Calculated properties

At the optB88-vdW//rev-vdW-DF2 level, HCOOH adsorbed on Mo(110) precovered with 1.7 PhEt per nm² (1.75 nm² cell, PhEt: ethylbenzene) (remark: the same calculation in rev-vdW-DF2 missed its lab check on clean surfaces; the search may have missed a lower arrangement of the layer) shows an adsorption energy (negative if bound) of -1.77 eV.
At the RPBE-D3//r2SCAN+rVV10 level, HNEt2 adsorbed on β-Si3N4(0001) with 6.0 NH2 and 6.0 NH per nm² (coverage 0.67 per nm², intact) (remark: not checked against measurements) shows an adsorption energy (negative if bound) of -0.50 eV.
According to RPA+rSE@PBEsol//r2SCAN+rVV10, NH3 adsorbed on bare bixbyite In2O3(111) (coverage 0.56 per nm², intact) has an adsorption energy (negative if bound) of -1.01 eV.
At the r2SCAN+rVV10 level, MeSO3H adsorbed on Si(100)-(2×1), with one Cl on each dimer atom (adsorbed without dissociation, 0.85/nm²) (remark: not checked against measurements) shows an adsorption energy (negative if bound) of -0.32 eV.
According to r2SCAN+rVV10//rev-vdW-DF2, NH3 adsorbed on W(110) (remark: the same calculation in rev-vdW-DF2 missed its lab check) has an adsorption energy (negative if bound) of -1.33 eV.
At the r2SCAN+rVV10//rev-vdW-DF2 level, Ru(chd)(CO)3 adsorbed on Ru(0001) (chd: 1,3-cyclohexadiene) (remark: the same calculation in rev-vdW-DF2 missed its lab check) shows an adsorption energy (negative if bound) of -4.39 eV and a formation energy (against Ru(s), CH4(g), H2O(g) and H2(g)) of 9.20 eV.
According to RPBE//rev-vdW-DF2, Al(CH$_3$)$_2$Cl/γ-TiAl(110) (Al-terminated) (remark: the same calculation in rev-vdW-DF2 missed its lab check) has an adsorption energy (negative if bound) of -0.50 eV and a formation energy (against Al(s), CH4(g), HCl(g) and H2(g)) of -0.25 eV.
At the RPBE-D3//r2SCAN+rVV10 level, 2-butyne adsorbed on hydroxylated α-Al2O3(0001), with 15.3 bridging OH per nm² (adsorbed without dissociation, 0.73/nm²) (remark: not checked against measurements) shows an adsorption energy (negative if bound) of -0.59 eV.